Relaxed structures from a DFT study of the reaction Al(CH3)2* → AlCH3* + CH3* (decomposition of an adsorbed fragment; the group's CH3 moves to a surface Ga atom that is bonded to its site, and its Al atom bonds to a surface Ga atom that is bonded to its site) at two bonded surface atoms (Ga-CH3 and Sb-Al(CH3)2) on otherwise clean GaSb(110)

They can include metastable forms and reference structures, such as a clean host or a free molecule. Learned potentials proposed many of the starting structures, and made any amorphous part.

A slab (AlC3Ga30H21Sb30), relaxed in r2SCAN+rVV10 with the first 24 atoms held:
85
Lattice="12.9505 0 0 0 12.2098 0 0 0 27.5" pbc="T T F"
H 2.158 3.586 6
H 6.475 3.586 6
H 10.792 3.586 6
H 2.158 9.691 6
H 6.475 9.691 6
H 10.792 9.691 6
H 0 0.906 6.122
H 4.317 0.906 6.122
H 8.634 0.906 6.122
H 0 7.011 6.122
H 4.317 7.011 6.122
H 8.634 7.011 6.122
Ga 0 0 7.404
Ga 4.317 0 7.404
Ga 8.634 0 7.404
Sb 2.158 4.579 7.404
Sb 6.475 4.579 7.404
Sb 10.792 4.579 7.404
Ga 0 6.105 7.404
Ga 4.317 6.105 7.404
Ga 8.634 6.105 7.404
Sb 2.158 10.684 7.404
Sb 6.475 10.684 7.404
Sb 10.792 10.684 7.404
Ga 2.158 2.964 9.502
Ga 6.475 2.975 9.521
Ga 10.791 2.973 9.521
Ga 2.165 9.076 9.52
Ga 6.471 9.075 9.516
Ga 10.788 9.076 9.516
Sb 4.318 1.443 9.575
Sb 8.632 1.447 9.574
Sb 12.948 1.443 9.575
Sb 4.318 7.545 9.586
Sb 0 7.557 9.574
Sb 8.632 7.552 9.575
Sb 2.165 4.504 11.659
Sb 6.473 4.486 11.703
Sb 10.786 4.49 11.707
Ga 4.329 6.033 11.741
Ga 8.625 6.022 11.713
Ga 12.945 6.019 11.706
Sb 2.16 10.564 11.723
Sb 6.477 10.573 11.708
Sb 10.783 10.574 11.709
Ga 4.319 12.102 11.697
Ga 8.629 12.115 11.701
Ga 12.948 12.093 11.691
Sb 4.348 1.468 13.827
Sb 8.614 1.474 13.834
Sb 12.943 1.464 13.816
Ga 2.171 2.966 13.808
Ga 10.78 2.998 13.916
Sb 4.329 7.487 13.93
Sb 0.008 7.576 13.86
Sb 8.613 7.565 13.87
Ga 6.432 9.092 13.93
Ga 10.78 9.097 13.935
Ga 6.479 3.058 13.95
Ga 2.217 9.081 13.953
Ga 12.805 5.575 15.531
Ga 4.327 11.696 15.531
Ga 8.633 11.69 15.515
Ga 12.944 11.69 15.514
Ga 8.578 5.559 15.554
Sb 2.208 4.495 15.993
Ga 4.49 6.014 16.141
Sb 10.723 4.24 16.297
Sb 6.461 4.25 16.306
Sb 2.156 10.417 16.278
Sb 6.481 10.397 16.273
Sb 10.79 10.396 16.274
H 12.51 1.621 17.312
H 4.563 1.678 17.413
Al 2.053 2.321 17.504
C 4.265 7.077 17.792
H 3.351 7.671 17.752
H 5.115 7.75 17.915
C 0.327 1.63 18.093
C 3.758 1.632 18.153
H 0.414 0.625 18.516
H 3.677 0.608 18.529
H 4.219 6.406 18.652
H 12.874 2.282 18.877
H 4.1 2.258 18.987

A slab (AlC3Ga30H21Sb30), relaxed in r2SCAN+rVV10 with the first 24 atoms held:
85
Lattice="12.9505 0 0 0 12.2098 0 0 0 27.5" pbc="T T F"
H 2.158 3.586 6
H 6.475 3.586 6
H 10.792 3.586 6
H 2.158 9.691 6
H 6.475 9.691 6
H 10.792 9.691 6
H 0 0.906 6.122
H 4.317 0.906 6.122
H 8.634 0.906 6.122
H 0 7.011 6.122
H 4.317 7.011 6.122
H 8.634 7.011 6.122
Ga 0 0 7.404
Ga 4.317 0 7.404
Ga 8.634 0 7.404
Sb 2.158 4.579 7.404
Sb 6.475 4.579 7.404
Sb 10.792 4.579 7.404
Ga 0 6.105 7.404
Ga 4.317 6.105 7.404
Ga 8.634 6.105 7.404
Sb 2.158 10.684 7.404
Sb 6.475 10.684 7.404
Sb 10.792 10.684 7.404
Ga 2.153 2.956 9.497
Ga 6.481 2.952 9.491
Ga 10.791 2.978 9.519
Ga 2.15 9.075 9.512
Ga 6.477 9.073 9.511
Ga 10.798 9.085 9.521
Sb 4.317 1.429 9.604
Sb 8.646 1.436 9.579
Sb 12.936 1.441 9.575
Sb 12.944 7.547 9.592
Sb 4.314 7.563 9.566
Sb 8.642 7.558 9.582
Sb 2.155 4.518 11.623
Sb 6.471 4.528 11.609
Sb 10.798 4.487 11.704
Ga 4.308 6.048 11.704
Ga 8.649 6.021 11.721
Sb 2.112 10.568 11.713
Sb 6.521 10.556 11.719
Ga 4.32 12.026 11.709
Ga 8.661 12.108 11.715
Ga 12.921 12.114 11.707
Ga 12.942 6.033 11.751
Sb 10.793 10.525 11.754
Sb 0.008 1.496 13.825
Sb 8.634 1.497 13.83
Ga 6.474 3.037 13.764
Ga 2.155 3.058 13.804
Sb 4.286 7.603 13.816
Sb 4.308 1.492 13.853
Ga 10.798 3.035 13.931
Ga 2.094 9.072 13.915
Ga 6.475 9.061 13.931
Sb 0.028 7.401 13.997
Sb 8.624 7.464 13.951
Ga 10.838 8.989 13.98
Ga 4.316 11.633 15.509
Ga 8.64 11.695 15.486
Ga 12.937 11.705 15.494
Ga 8.778 5.443 15.691
Sb 6.303 4.457 15.992
Ga 4.26 6.184 15.994
Sb 2.281 4.39 16.053
Ga 12.852 5.884 16.242
Sb 2.128 10.406 16.243
Sb 6.501 10.396 16.25
Sb 10.789 10.409 16.258
Sb 10.885 4.094 16.366
Al 4.31 2.731 16.707
C 4.322 7.144 17.721
C 0.115 7.011 17.845
H 1.05 7.571 17.802
H 5.243 7.723 17.796
H 3.474 7.824 17.811
H 12.235 7.718 17.901
H 3.523 0.758 18.197
H 5.3 0.819 18.152
C 4.39 1.422 18.154
H 4.286 6.426 18.543
H 0.112 6.384 18.739
H 4.391 2.01 19.08

A slab (AlC3Ga30H21Sb30), relaxed in r2SCAN+rVV10 with the first 24 atoms held:
85
Lattice="12.9505 0 0 0 12.2098 0 0 0 27.5" pbc="T T F"
H 2.158 3.586 6
H 6.475 3.586 6
H 10.792 3.586 6
H 2.158 9.691 6
H 6.475 9.691 6
H 10.792 9.691 6
H 0 0.906 6.122
H 4.317 0.906 6.122
H 8.634 0.906 6.122
H 0 7.011 6.122
H 4.317 7.011 6.122
H 8.634 7.011 6.122
Ga 0 0 7.404
Ga 4.317 0 7.404
Ga 8.634 0 7.404
Sb 2.158 4.579 7.404
Sb 6.475 4.579 7.404
Sb 10.792 4.579 7.404
Ga 0 6.105 7.404
Ga 4.317 6.105 7.404
Ga 8.634 6.105 7.404
Sb 2.158 10.684 7.404
Sb 6.475 10.684 7.404
Sb 10.792 10.684 7.404
Ga 2.154 2.956 9.498
Ga 6.48 2.952 9.491
Ga 10.791 2.978 9.519
Ga 2.15 9.075 9.511
Ga 6.477 9.073 9.511
Ga 10.798 9.084 9.521
Sb 4.317 1.428 9.603
Sb 8.647 1.437 9.578
Sb 12.937 1.442 9.574
Sb 12.945 7.547 9.592
Sb 4.314 7.563 9.566
Sb 8.642 7.558 9.582
Sb 2.156 4.517 11.625
Sb 6.472 4.526 11.61
Sb 10.798 4.487 11.704
Ga 4.309 6.047 11.704
Ga 8.649 6.019 11.72
Sb 2.113 10.57 11.711
Sb 6.521 10.558 11.718
Ga 4.32 12.029 11.71
Ga 8.661 12.109 11.714
Ga 12.922 12.115 11.707
Ga 12.943 6.032 11.75
Sb 10.794 10.527 11.753
Sb 0.008 1.496 13.827
Sb 8.635 1.497 13.831
Ga 6.475 3.035 13.766
Ga 2.155 3.057 13.808
Sb 4.287 7.605 13.813
Sb 4.31 1.491 13.855
Ga 10.798 3.036 13.933
Sb 8.625 7.466 13.948
Ga 2.094 9.074 13.913
Ga 6.475 9.064 13.93
Sb 0.027 7.403 13.994
Ga 10.838 8.991 13.978
Ga 4.319 11.632 15.509
Ga 8.641 11.694 15.486
Ga 12.94 11.703 15.495
Ga 8.78 5.449 15.691
Sb 2.279 4.401 16.049
Sb 6.304 4.466 15.988
Ga 4.261 6.191 15.992
Ga 12.849 5.889 16.24
Sb 2.132 10.404 16.243
Sb 6.503 10.393 16.251
Sb 10.791 10.408 16.257
Sb 10.885 4.097 16.366
Al 4.307 2.752 16.719
C 4.308 7.143 17.723
C 0.101 7.015 17.845
H 0.999 7.629 17.778
H 3.432 7.786 17.827
H 5.204 7.761 17.791
H 12.184 7.672 17.934
H 5.309 0.84 18.148
H 3.533 0.758 18.185
C 4.391 1.432 18.154
H 4.312 6.42 18.541
H 0.163 6.383 18.732
H 4.382 2.009 19.088

A slab (AlC3Ga30H21Sb30), relaxed in r2SCAN+rVV10 with the first 24 atoms held:
85
Lattice="12.9505 0 0 0 12.2098 0 0 0 27.5" pbc="T T F"
H 2.158 3.586 6
H 6.475 3.586 6
H 10.792 3.586 6
H 2.158 9.691 6
H 6.475 9.691 6
H 10.792 9.691 6
H 0 0.906 6.122
H 4.317 0.906 6.122
H 8.634 0.906 6.122
H 0 7.011 6.122
H 4.317 7.011 6.122
H 8.634 7.011 6.122
Ga 0 0 7.404
Ga 4.317 0 7.404
Ga 8.634 0 7.404
Sb 2.158 4.579 7.404
Sb 6.475 4.579 7.404
Sb 10.792 4.579 7.404
Ga 0 6.105 7.404
Ga 4.317 6.105 7.404
Ga 8.634 6.105 7.404
Sb 2.158 10.684 7.404
Sb 6.475 10.684 7.404
Sb 10.792 10.684 7.404
Ga 2.154 2.955 9.497
Ga 6.48 2.952 9.49
Ga 10.791 2.978 9.519
Ga 2.149 9.075 9.512
Ga 6.477 9.074 9.512
Ga 10.798 9.084 9.521
Sb 4.317 1.427 9.604
Sb 8.647 1.437 9.578
Sb 12.936 1.442 9.574
Sb 12.945 7.547 9.592
Sb 4.314 7.563 9.566
Sb 8.642 7.558 9.582
Sb 2.156 4.517 11.624
Sb 6.472 4.527 11.609
Sb 10.799 4.487 11.704
Ga 4.308 6.048 11.705
Ga 8.65 6.019 11.72
Sb 2.112 10.57 11.712
Sb 6.519 10.559 11.717
Ga 4.318 12.031 11.714
Ga 8.661 12.109 11.713
Ga 12.921 12.115 11.706
Ga 12.943 6.033 11.75
Sb 10.793 10.527 11.753
Sb 0.008 1.498 13.825
Sb 8.636 1.497 13.83
Ga 6.475 3.034 13.763
Ga 2.156 3.058 13.807
Sb 4.287 7.607 13.814
Sb 4.311 1.492 13.861
Ga 10.798 3.037 13.934
Sb 8.624 7.464 13.949
Ga 2.093 9.074 13.914
Ga 6.477 9.063 13.928
Sb 0.027 7.403 13.995
Ga 10.837 8.989 13.978
Ga 4.32 11.632 15.512
Ga 8.64 11.694 15.485
Ga 12.942 11.706 15.494
Ga 8.774 5.445 15.693
Sb 2.276 4.407 16.046
Sb 6.297 4.458 15.988
Ga 4.26 6.192 15.993
Ga 12.85 5.887 16.24
Sb 2.132 10.406 16.245
Sb 6.504 10.39 16.25
Sb 10.791 10.41 16.256
Sb 10.883 4.098 16.368
Al 4.294 2.746 16.719
C 4.325 7.149 17.721
C 0.118 7.015 17.842
H 1.039 7.595 17.783
H 5.265 7.696 17.812
H 3.5 7.857 17.798
H 12.224 7.705 17.917
H 5.201 0.75 18.108
H 3.43 0.847 18.242
C 4.349 1.432 18.16
H 4.251 6.431 18.541
H 0.146 6.386 18.733
H 4.453 2.01 19.087
